crystal & space group & system & functional & result \\
\hline
GaGeF5 & Immm & holes & r2SCAN with spin–orbit coupling & thermoelectric power at room temperature and a carrier density of 1e+18 cm⁻³ 663 μV/K; thermoelectric power at room temperature and a carrier density of 1e+19 cm⁻³ 465 μV/K; thermoelectric power at room temperature and a carrier density of 1e+20 cm⁻³ 272 μV/K; thermoelectric power at room temperature and a carrier density of 1e+21 cm⁻³ 105 μV/K \\
orthorhombic Ba2BiInS5 & Cmc21, #36 & holes in the valence band & r2SCAN with spin–orbit coupling & thermoelectric power at 900 K and a carrier density of 1e+18 cm⁻³ 696 μV/K; thermoelectric power at 900 K and a carrier density of 1e+19 cm⁻³ 498 μV/K; thermoelectric power at 900 K and a carrier density of 1e+20 cm⁻³ 301 μV/K; thermoelectric power at 900 K and a carrier density of 1e+21 cm⁻³ 110 μV/K \\